DFT results

Within transition-state theory on r2SCAN+rVV10, the reaction O-H* + MoO2Cl2 → O-MoO2Cl* + HCl at a full inhibitor layer of bis(dimethylamino)dimethylsilane (bound by SiMe2(NMe2)2 + H* → SiC4H12N* + C2H7N; 2.1 per nm²), less one molecule per cell, on amorphous SiO2 with 4.1 OH per nm² (1.45 nm² cell, gas at 10 Pa) (remark: not checked against measurements; a higher saddle may lie on the way; an unconfirmed saddle; one patch of a glass that a learned potential made; the reference layer relaxed to a lower form; the slab has a lower form; with estimated vibrations) is found to have an Arrhenius activation energy of the surface reaction starting from the adsorbed state at 400 °C of 0.76 eV, a log10(A / s⁻¹) for the reaction from the adsorbed state at 400 °C of 13.2, a log k (base 10, k in s⁻¹) for the surface reaction from the adsorbed state at 400 °C of 7.5, a base-10 logarithm of the reverse rate coefficient in s⁻¹ at 400 °C of 11.7 and a log10 γ (γ = reaction probability per collision) at 400 °C of -5.2.

The reaction O-H* + Hf(MeCp)2Me2 → O-Hf(MeCp)2Me* + CH4 (Hf(MeCp)2Me2 = dimethylbis(methylcyclopentadienyl)hafnium) on β-Si3N4(0001) with 6.0 × 10¹⁴ cm⁻² OH and 6.0 × 10¹⁴ cm⁻² NH (surface cell area 1.50 nm², p = 10 Pa) was studied in transition-state theory on optB88-vdW//r2SCAN+rVV10 (remark: r2SCAN+rVV10 missed its lab check on sticking probabilities; the slab has a lower form), where its Arrhenius activation energy of the surface reaction starting from the adsorbed state at 250 °C equals 0.39 eV, its log k (base 10, k in s⁻¹) for the surface reaction from the adsorbed state at 250 °C equals 8.6, its base-10 logarithm of the reverse rate coefficient in s⁻¹ at 250 °C equals -10.5 and its log10 γ (γ = reaction probability per collision) at 250 °C equals -1.6.